formula, symmetry, system, theory, result
(11-21)-oriented intermetallic LaIr3Al2 surface, P6/mmm, -, r2SCAN, adsorption energy of whole CH4 in r2SCAN -0.22 eV; energy of CH4's fragments side by side in r2SCAN 0.19 eV
lanthanum nickel silicide (LaNiSi2), Cmcm, (110)-oriented surface, r2SCAN, adsorption energy of whole CH4 in r2SCAN -0.19 eV; energy of CH4's fragments side by side in r2SCAN 0.07 eV
thorium ruthenium germanide (ThRuGe2), Pnma, (101)-oriented surface, r2SCAN, adsorption energy of whole CH4 in r2SCAN -0.26 eV
La3Ni2Cu2Zn4, Immm, (011) surface, r2SCAN, adsorption energy of whole CH4 in r2SCAN -0.19 eV
(001)-oriented intermetallic ScHfNi2Pb2 surface, P-4m2, -, r2SCAN, adsorption energy of whole CH4 in r2SCAN -0.23 eV
(112)-oriented intermetallic Pd2Pt2In surface, C2/m, -, r2SCAN, adsorption energy of whole CH4 in r2SCAN -0.08 eV; energy of CH4's fragments side by side in r2SCAN 0.01 eV
lanthanum iridium germanide (LaIrGe2), Cmcm, (110)-oriented surface, r2SCAN, adsorption energy of whole CH4 in r2SCAN -0.19 eV
neodymium nickel antimonide (NdNi2Sb2), Pnma, (010)-oriented surface, r2SCAN, adsorption energy of whole CH4 in r2SCAN -0.22 eV
SmNi2Sb2, P4/nmm, (100) surface, r2SCAN, adsorption energy of whole CH4 in r2SCAN -0.24 eV